{"compound": "orthorhombic AuZr2B2", "space_group": "Cmmm", "method": "r²SCAN", "ΔHf [eV per atom]": -0.82}
{"compound": "hexagonal SnAlSr", "space_group": "P-6m2", "method": "LDA", "ΔHf [eV per atom]": -0.47}
{"compound": "Cs2TaOBr5", "space_group": "I4mm", "method": "MACE-MPA-0 (machine-learned potential)", "ΔHf [eV per atom]": -1.77}
{"compound": "monoclinic TlRbCs2F4", "space_group": "P2/m", "method": "HSE", "ΔHf [eV per atom]": -2.45}
{"compound": "LiMgTeI", "space_group": "P3m1", "method": "GGA-PBEsol", "ΔHf [eV per atom]": -1.05}
{"compound": "monoclinic Pt2Sn2S4TeSe3", "space_group": "Cm", "method": "r²SCAN+D3(BJ)", "ΔHf [eV per atom]": -0.50}
{"compound": "orthorhombic ZnMgSe2", "space_group": "Pmma", "method": "r²SCAN", "ΔHf [eV per atom]": -1.05}
{"compound": "orthorhombic CaCl2", "space_group": "Pbcn", "method": "r²SCAN+D3(BJ)", "remark": "doubtful: it includes the strain energy of another functional's geometry", "ΔHf [eV per atom]": -2.80, "experiment": "CaCl2 (Pnnm): formation enthalpy = -795.8 kJ/mol"}
{"compound": "rhombohedral Al3Ga2N3P2", "space_group": "R3m", "method": "MS-B86bl", "ΔHf [eV per atom]": -0.50}
{"compound": "rhombohedral Hg4MgSSe4", "space_group": "R3m", "method": "LDA", "ΔHf [eV per atom]": -0.40}
{"compound": "orthorhombic W2TiCN2", "space_group": "Amm2", "method": "rMS-RPBEl", "remark": "doubtful: it includes the strain energy of another functional's geometry", "ΔHf [eV per atom]": -0.37}
{"compound": "monoclinic Y4GaInAs6", "space_group": "Cm", "method": "GGA-PBEsol", "ΔHf [eV per atom]": -0.79}